SrY3Ag4 [P4/mmm]; r²SCAN; colour CIELAB (L*): 68; colour CIELAB (a*): 3; colour CIELAB (b*): 1; colour CIELAB (C*): 3
Cu₂Pd₅Ta [I4/mmm, No. 139]; r²SCAN; colour CIELAB (L*): 82; colour CIELAB (a*): -1; colour CIELAB (b*): 1; colour CIELAB (C*): 1
RuCrNb₆ [I4/mmm, No. 139]; r²SCAN; colour CIELAB (L*): 82; colour CIELAB (a*): 1; colour CIELAB (b*): 2; colour CIELAB (C*): 3
In₅AgO₈ [F-43m, No. 216]; r²SCAN; colour CIELAB (L*): 42; colour CIELAB (a*): 0.00; colour CIELAB (b*): -6; colour CIELAB (C*): 6
VHfSi [P4/nmm, No. 129]; r²SCAN; colour CIELAB (L*): 79; colour CIELAB (a*): -1; colour CIELAB (b*): 2; colour CIELAB (C*): 2
Au₆Mg₃Sr₂ [R-3c, No. 167]; r²SCAN; colour CIELAB (L*): 85; colour CIELAB (a*): -1; colour CIELAB (b*): 1; colour CIELAB (C*): 1
PdMo₂Hf₃ [Cmmm, No. 65]; r²SCAN; colour CIELAB (L*): 78; colour CIELAB (a*): -2; colour CIELAB (b*): 8; colour CIELAB (C*): 8
PtNb₄ [C2/m, No. 12]; r²SCAN; colour CIELAB (L*): 84; colour CIELAB (a*): 0.00; colour CIELAB (b*): 4; colour CIELAB (C*): 4
Sn₃Pt₄LaBa₂ [P-4m2, No. 115]; r²SCAN; colour CIELAB (L*): 72; colour CIELAB (a*): 2; colour CIELAB (b*): 9; colour CIELAB (C*): 9
Bi₂La₂TeSe [P4mm, No. 99]; r2SCAN+rVV10; colour CIELAB (L*): 64; colour CIELAB (a*): 1; colour CIELAB (b*): -4; colour CIELAB (C*): 4
Ta3P [P42/n]; r²SCAN; colour CIELAB (L*): 78; colour CIELAB (a*): 0.00; colour CIELAB (b*): 2; colour CIELAB (C*): 2
Mo₂N [P6₃/mmc, No. 194]; r²SCAN; colour CIELAB (L*): 76; colour CIELAB (a*): 3; colour CIELAB (b*): 0.00; colour CIELAB (C*): 3
Co₂Mn [P-3m1, No. 164]; r²SCAN; colour CIELAB (L*): 79; colour CIELAB (a*): 0.00; colour CIELAB (b*): 1; colour CIELAB (C*): 1
Sc4C2SbS [P-6m2]; r²SCAN; colour CIELAB (L*): 71; colour CIELAB (a*): -3; colour CIELAB (b*): 0.00; colour CIELAB (C*): 3
SnGa₂In₆ [C2/m, No. 12]; r²SCAN; colour CIELAB (L*): 96; colour CIELAB (a*): 0.00; colour CIELAB (b*): 0.00; colour CIELAB (C*): 0.00
SnCuPdNi [I-4m2, No. 119]; r²SCAN; colour CIELAB (L*): 78; colour CIELAB (a*): 1; colour CIELAB (b*): 1; colour CIELAB (C*): 2